First-principles data

When the (100) surface of Sr3NTe in Cmcm is calculated with r²SCAN, the work function Φ is 2.23 eV.
When (CH4)(S8) in P4/n is calculated with r2SCAN+D4, the formation energy from the elements is -0.10 eV atom⁻¹.
When Cs2BaSiO4 in C2/m is calculated with r²SCAN, the bulk modulus B0 is 43 GPa.
We ran r2SCAN+rVV10 on a (0001) slab of Pt3Rh6Se16 in P3m1 (another cut) and found that its surface energy is 0.35 J m⁻².
We ran r²SCAN on Zn2Sn3Ta2O13 in P2_1/c and found that its bulk modulus B0 is 171 GPa.
When Y3InAs2Te2 in R3m is calculated with r²SCAN, the G is 24 GPa and the Young's modulus is 53 GPa.
We ran HSE on ThNpO4 in Fd-3m and found that its theoretical energy gap is 3.17 eV.
When the (001) surface of CsNb3O8 in P21/m (slab: large) is calculated with the study of adsorption in HSE06+D4 (starting from r2SCAN's structures), the E_ads of OH (HSE06+D4) is 2.41 eV.